{"formula": "the gas-phase oxidative addition Mo(CO)5 + HCl → MoHCl(CO)5", "xc": "ωB97M-V//ωB97X-D3(BJ)", "Eckart tunnelling factor κ at 100 °C for the highest TS": 1, "Eckart tunnelling factor κ at 200 °C for the highest TS": 1, "Eckart tunnelling factor κ at 300 °C for the highest TS": 1, "Eckart tunnelling factor κ at 400 °C for the highest TS": 1}
{"formula": "gas-phase reaction HfMe(OMe)3 → HfMe(OMe)2 + OMe", "xc": "PBE0-D3(BJ)", "remark": "not checked against measurements", "bond dissociation enthalpy (BDE) at 298 K [kJ mol⁻¹]": 488.5, "entropy of reaction at 298 K and 1 bar [J/(mol K)]": 184}
{"formula": "low-density amorphous InGaZnO4 (5.24 g/cm³)", "case": "Zn atom (neighbours O at 1.84, 1.90 and 1.97 Å; nearest metal Ga at 3.14 Å; 2.07 Å from the defect) at an O vacancy (charge +1; the missing O was bonded to 2 Ga and 1 Zn; nearest metals Ga at 1.8 Å, Zn at 2.1 Å, Ga at 2.7 Å, Zn at 3.1 Å and Zn at 3.6 Å)", "xc": "r2SCAN", "remark": "a learned potential made the glass; this form is never the stable one in HSE06", "atomic s spin population ρs in the PAW sphere [electrons]": 0.002, "p spin population ρp inside the atom's PAW sphere [electrons]": 0.011, "local d spin magnetization in the PAW sphere [electrons]": 0.014}
{"formula": "vapor-phase BH3 addition to MoOCl4 producing MoH(BH2O)Cl4", "xc": "PW6B95-D3(BJ)//ωB97X-D3(BJ)", "remark": "not checked against measurements; a species has a lower, rearranged form", "ΔrH(298 K) [kJ mol⁻¹]": -41.6}
{"formula": "amorphous In-Ga-Zn oxide (In:Ga:Zn = 1:4:1)", "case": "O atom (neighbours Ga at 1.85 Å (which has 4 O), Ga at 1.91 Å (5 O), Ga at 2.05 Å (5 O); 2.34 Å from the defect) at an O vacancy (charge +2; the missing O was bonded to 1 In and 2 Ga; nearest metals Ga at 2.1 Å, Ga at 2.3 Å, Ga at 2.5 Å, In at 2.9 Å and Ga at 2.9 Å)", "xc": "r2SCAN", "remark": "such values missed their lab check; a learned potential made the glass", "oxygen-17 quadrupolar coupling C_Q [MHz]": 5.71, "quadrupolar asymmetry": 0.23}
{"formula": "polar o-phase (Pca21) Hf0.5Zr0.5O2 (001) film with 2 layers of metal ions and vacuum on both sides", "case": "2 H2O adsorbed for every 26 Å² of each face, alternately stacked Hf and Zr planes, polar direction parallel to c", "xc": "r2SCAN+rVV10", "remark": "not checked against measurements; includes the effect of the field from its faces' net charge; it may have no barrier to the lower form; only metastable", "slab energy in excess of the bulk crystal and free H2O at 0 K, divided by the total area of both surfaces [J/m²]": -0.070, "E_rel w.r.t. monoclinic P21/c bulk and H2O(g) at 0 K [meV per cation]": -18.4, "energy relative to the most stable structure found for this film [meV per cation]": 103}
{"formula": "the gas-phase dissociative ionization e⁻ + IrCp(C2H4)(CO) → IrCp(C2H4)⁺ + CO + 2 e⁻", "xc": "r2SCAN-D4//ωB97X-D3(BJ)", "remark": "not checked against measurements", "minimum energy thermochemically required for the reaction at 0 K [eV]": 9.73}
{"formula": "reaction Ni(tmeda)Cl2* + SiCl3* → Ni(tmeda)Cl* + SiCl4* on Ni-terminated δ-Ni2Si(100) (axes b < a < c)", "case": "tmeda: tetramethylethylenediamine", "xc": "RPBE//rev-vdW-DF2", "remark": "only an estimate, as no saddle converged; further bonds break past the saddle", "activation energy relative to the separately adsorbed reactants [eV]": 1.07}
{"formula": "δ-Al3Ni2", "xc": "rev-vdW-DF2", "d_min(Al-Al) [Å]": 2.736, "closest Al-Ni contact [Å]": 2.432, "d_min(Ni-Ni) [Å]": 2.735}
{"formula": "monoclinic As2Se3", "case": "W(i) defect", "xc": "r2SCAN+rVV10 with HSE06 band edges", "remark": "a lower state may be missing; spin-orbit coupling matters here, and is left out; less sure for a partly filled d or f shell; a charge may not be stable", "(+3/+2) defect level above the top of the valence band [eV]": 0.17, "(+3/+2) defect level below the bottom of the conduction band [eV]": 1.83}
{"formula": "amorphous SiO2 with 4.1×10¹⁴ OH/cm²", "case": "thiophene adsorbed, in-plane cell area 1.45 nm²", "xc": "r2SCAN+rVV10", "remark": "not checked against measurements; one patch of a glass that a learned potential made; the reference surface relaxed to a lower form; the slab has a lower form", "adsorption energy of the intact molecule, negative when bound [eV]": -0.69}
{"formula": "clean Cu(110) surface", "case": "tetrakis(dimethylamido)hafnium adsorbed on a full inhibitor layer of butanethiol (bound by BuSH → C4H9S* + ½ H2; 5.6 per nm²), less one molecule per cell,, in-plane cell area 1.08 nm²", "xc": "transition-state theory on r2SCAN+rVV10", "remark": "not checked against measurements; with estimated vibrations", "activation energy of non-dissociative desorption at 250 °C (Arrhenius) [eV]": 0.69, "log10 of the pre-exponential for desorption of the adsorbed molecule without reaction, in s⁻¹, at 250 °C": 19.1, "150 °C rate constant for desorption as the intact molecule, as log10(k/s⁻¹)": 10.9, "250 °C rate constant for desorption as the intact molecule, as log10(k/s⁻¹)": 12.5}
{"formula": "beta-AlLuB4", "case": "r2SCAN-optimized geometry with lattice parameters c < a < b", "xc": "r2SCAN+SOC", "ballistic-limit conductance per cross-sectional area, current crossing the (111) plane [×10¹⁵ S/m²]": 0.440}
{"formula": "thermal ALD of CoSi2 on Si-terminated CoSi2(111) from CoCp(CO)2, then SiCl4, then H2", "case": "doses: 10 Pa for 2 s then 100 Pa for 10 s then 100 Pa for 10 s, with 5 s purges", "xc": "a mean-field microkinetic model on rev-vdW-DF2 (worse than guessing on published processes)", "remark": "this model missed its lab check; growth from the precursor alone may be false; the model has no sink for the precursor's carbon, so any that stays limits growth; no growth of CoSi2, with solid C favoured; that may be false, as this functional puts deposition too far uphill", "net GPC (Co, 100 °C) [atoms/nm²]": 0.00, "net GPC (Si, 100 °C) [atoms/nm²]": 0.00, "net GPC (Co, 200 °C) [atoms/nm²]": 0.00, "net GPC (Si, 200 °C) [atoms/nm²]": 0.00}
{"formula": "wurtzite-type ZnO with lithium substituted on 4.17% and indium on 4.17% of the cation sites", "case": "zero stress, one Zn44Li2In2O48 special quasirandom structure (SQS), single-domain", "xc": "LDA", "remark": "not checked against measurements", "elastic stiffness constant C11 [GPa]": 208, "elastic stiffness constant C12 [GPa]": 129, "elastic stiffness constant C13 [GPa]": 115, "elastic stiffness constant C33 [GPa]": 218, "elastic stiffness constant C44 [GPa]": 36}
{"formula": "bare α-Al2O3(0001)", "case": "surface Al atom (bonded to 3 O, and to N of the adsorbate; 0.2 Å above the adsorbate-free surface's top heavy atom) beside intact adsorbed N2, coverage 0.73 per nm²", "xc": "HSE06 ΔSCF on r2SCAN+rVV10 geometries", "remark": "its calibration, in a metal, may not carry over", "Al 2p3/2 binding energy (referenced to the vacuum level of the adsorbate-free surface, calibrated to one measured line) [eV]": 78.94}